DFT results

PBE0-D3(BJ) on r2SCAN+rVV10 geometries gives one Xe atom in amorphous Si4O5N2 (at one cell's lowest site, centred 2.58 Å from the nearest atom of the undisturbed glass, closest contact Xe to O 2.91 Å) (remark: not checked against measurements; a learned potential made the glass) a solution energy E_sol (gas-phase reference, negative = bound) of 0.48 eV. transition-state theory on PBE0-D3(BJ) with Lindemann falloff gives the gas-phase reaction Al(CH3O)I2 → AlHI2 + HCHO (remark: the same calculation in ωB97M-V missed its lab check on main-group rates; the saddle lies below the separated products) a log10 of the rate coefficient in s⁻¹ at 300 °C with N2 as bath gas at 100 Pa of -3.9. r2SCAN ΔSCF predicts that an O atom (neighbours Ga at 1.81 Å (which has 5 O), In at 2.06 Å (5 O), In at 2.10 Å (5 O); 2.47 Å from the defect) at interstitial H (charge -1; as H on metal; nearest metals Ga at 1.7 Å, In at 2.0 Å, Ga at 3.3 Å, In at 3.3 Å and In at 3.4 Å) in amorphous In-Ga oxide (In:Ga = 1:1) (remark: not checked against measurements; a learned potential made the glass; usually not the lowest form at this charge; without the cell's charged background, about 0.2 eV higher per unit of positive charge) has an oxygen 1s core-level binding energy minus its mean value in the film without defects of -0.68 eV. HSE gives a substitutional antimony impurity adjacent to the carbon interstitial in Si-I (charge 0, spin 1/2, about Cs symmetry, nucleus: Sb with 4 Si at 2.57 to 2.67 Å, part of the defect, 3.29 Å from the atom with the most spin) a ¹²¹Sb nuclear quadrupole coupling constant of -96.6 MHz, an asymmetry parameter η of 0.58, a spin-up minus spin-down electron count in the atom's Voronoi cell of 0.038 electrons, a s-projected spin magnetization within the atom's PAW sphere of 0.011 electrons, a p-orbital spin population in the atom's PAW sphere of -0.012 electrons and a Nd↑ − Nd↓ in the atom's PAW sphere of 0.013 electrons. RPBE gives sulfur adsorbed on Cu(111) at a coverage of 0.25 monolayer (remark: the added element's arrangement is assumed) a work function φ of 5.4 eV. r²SCAN gives an In atom (neighbours O at 2.05, 2.11, 2.15 and 2.17 Å; nearest metal Ga at 3.38 Å; 2.2 Å from the defect) at an O vacancy (charge +1; the missing O was bonded to 2 In and 1 Ga; nearest metals Ga at 1.8 Å, In at 2.2 Å, In at 2.2 Å, Ga at 3.3 Å and Ga at 3.5 Å) in In-Ga-Zn oxide (amorphous, 1:1:2 metal atomic ratio) (remark: a learned potential made the glass; it may ionize in a larger cell; this form is never the stable one in HSE06) a s-projected atomic spin population (PAW sphere) of 0.015 electrons, a p-orbital spin population in the atom's PAW sphere of 0.002 electrons and a d component of the site-projected spin magnetisation (PAW sphere) of 0.001 electrons. HSE predicts that a Si dangling bond (backed by three Si, a model of the Pb1 centre) near the interface of SiO2 on Si(001) (0.6 Å into the Si from interface 2, total charge 0, reaction: Si-H + NH3 → Si-NH2 + H2) (remark: one path at one site in one model; an end point may not be fully relaxed; the path dips below its start; not checked against measurements) has an initial-state energy relative to the isolated neutral passivated site and gas-phase NH3 of 1.18 eV. HSE06 + Boltzmann transport with a constant mean free path gives La2Rh2Cd [P4/mbm] (r2SCAN structure) (remark: the same calculation in r2SCAN missed its lab check) an initial slope dρ_H/dB of the ordinary Hall resistivity for B ∥ a at 295 K (negative if electron-like) of -1.91 ×10⁻¹⁰ m³/C, a weak-field ordinary Hall constant at 295 K for a c-axis field (positive if hole-like) of -6.38 ×10⁻¹⁰ m³/C and an ordinary Hall coefficient R0 in the weak-field limit at 295 K, averaged over directions (negative for electron-like carriers) of -3.40 ×10⁻¹⁰ m³/C. HSE06 on r2SCAN geometries predicts that an O atom (bonded to 1 In, 1 Ga and 1 Zn; 3.40 Å from the defect) at an O vacancy (charge +2; the missing O was bonded to 2 Ga and 1 Zn; nearest metals Zn at 2.6 Å, Ga at 3.0 Å, Zn at 3.1 Å, Ga at 3.1 Å and In at 3.1 Å) in In-Ga-Zn oxide (amorphous, 1:1:4 metal atomic ratio) (remark: such values missed their lab check; a learned potential made the glass; includes a lasting rearrangement of the glass) has an electric quadrupole coupling constant C_Q of the O-17 nucleus of 5.25 MHz. ωB97M-V/C-PCM//B3LYP-D4 predicts that the aqueous cleavage of the B-N bond of B(NH2)(OH)-NHB(NH2)2 (a cluster model of boron nitride) by F⁻ (3 further explicit waters, etchant at 1 mol/L, an alternative to the lowest path found, associative path) (remark: this method missed its lab check) has an effective activation Gibbs energy at 25 °C (maximum rise above the lowest preceding minimum, reactants included) of 107.2 kJ/mol. rev-vdW-DF2 predicts that Au_6 on single-layer WSe2 (lowest form found, unreacted with the surface) (remark: the same calculation in r2SCAN+rVV10 missed its lab check; the program warned about an electronic state) has an adatom detachment energy (one atom, final state an isolated adatom) of 2.25 eV. r2SCAN+rVV10//rev-vdW-DF2 predicts that Al/Ni-terminated NiAl(110) with adsorbed CCCC (remark: the same calculation in rev-vdW-DF2 missed its lab check) has a formation energy w.r.t. CH4(g) + H2(g) of 8.68 eV.